Fddd Sc2S3(001) on Fm-3m SnTe(110) was studied in r²SCAN+rVV10, where its work of separation equals 0.46 J/m2, its shortest film–substrate distance equals 2.78 Å and its dipole potential step across the interface equals -0.05 eV.
orthorhombic P(010) deposited on tetragonal CdZnTe2(100) [zincblende (110)] was studied in r²SCAN+rVV10, where its work of separation equals 0.26 J/m2, its shortest film–substrate distance equals 3.25 Å and its dipole potential step across the interface equals -0.09 eV.
cubic NaCl(110) deposited on orthorhombic Ba2ZnAs2(010) was studied in r²SCAN+rVV10, where its work of separation equals 0.49 J/m2, its shortest film–substrate distance equals 2.83 Å and its dipole potential step across the interface equals 0.32 eV.
Within r²SCAN+rVV10, hexagonal AlN(11-20) deposited on foordite SnNb2O6(100) is found to have a work of separation of 1.02 J/m2, a shortest film–substrate distance of 1.97 Å and a dipole potential step across the interface of 1.25 eV.
Within r²SCAN+rVV10, R-3m Y2C(0001) on P63/mmc Re(0001) is found to have a work of separation of 3.35 J/m2, a shortest film–substrate distance of 2.95 Å and a contact potential difference Φ(Y2C) − Φ(Re) of -1.13 eV.
cubic AlP(110) deposited on cubic CuBr(110) was studied in r²SCAN+rVV10, where its work of separation equals 1.25 J/m2, its shortest cross-interface distance d_min equals 2.18 Å and its potential energy step across the interfacial dipole layer equals 0.35 eV.
Ni(001) in contact with LaInO3(100) was studied in r²SCAN+rVV10 (remark: this method failed a lab check: a work of adhesion's change between two substrates), where its work of separation equals 2.05 J/m2, its work of adhesion (capped at twice the metal surface energy) equals 2.05 J/m2 and its equilibrium contact angle equals 107 °.
Within r²SCAN+rVV10, cubic BaNbO3(100) deposited on cubic RuAl(110) is found to have a work of separation of 2.34 J/m2, a shortest film–substrate distance of 2.17 Å and a contact potential difference Φ(BaNbO3) − Φ(RuAl) of -2.38 eV.
Pt(111) in contact with Pt-terminated PtCoO2(0001) was studied in r²SCAN+rVV10, where its work of separation equals 5.09 J/m2, its work of adhesion (capped at twice the metal surface energy) equals 4.20 J/m2, its equilibrium contact angle equals 0 ° and its interfacial separation equals 2.33 Å.
Within r²SCAN+rVV10, orthorhombic RuSb2(010) deposited on hexagonal AlN(10-10) is found to have a work of separation of 1.23 J/m2, a shortest film–substrate distance of 2.18 Å and a dipole potential step across the interface of 0.76 eV.
Within r²SCAN+rVV10, Pd(001) in contact with Sr-terminated SrZrO3(101) (remark: this method failed a lab check: a work of adhesion's change between two substrates) is found to have a work of separation of 1.28 J/m2, a work of adhesion (capped at twice the metal surface energy) of 1.28 J/m2 and an equilibrium contact angle of 113 °.
F-43m CdSe(110) on P4mm PbTiO3(100) was studied in r²SCAN+rVV10, where its work of separation equals 0.59 J/m2, its shortest film–substrate distance equals 2.28 Å and its dipole potential step across the interface equals 0.63 eV.
cubic ScAl3(110) deposited on tetragonal AlGaAs2(100) [zincblende (110)] was studied in r²SCAN+rVV10 (remark: this method failed a lab check: work of separation), where its work of separation equals 1.83 J/m2.
RuAl(110) in contact with W-terminated WC(0001) was studied in r²SCAN+rVV10, where its work of separation equals 5.07 J/m2, its work of adhesion (capped at twice the metal surface energy) equals 5.07 J/m2, its equilibrium contact angle equals 29 ° and its interfacial separation equals 2.31 Å.
Within r²SCAN+rVV10, Ru(0001) in contact with MgAl2O4(001) (remark: this method failed a lab check: a work of adhesion's change between two substrates) is found to have a work of separation of 0.94 J/m2, a work of adhesion (capped at twice the metal surface energy) of 0.94 J/m2 and an equilibrium contact angle of 135 °.
Within r²SCAN+rVV10, monoclinic Pt6Si5(001) deposited on tetragonal SrAu2O4(100) (remark: this method failed a lab check: work of separation) is found to have a work of separation of 4.71 J/m2.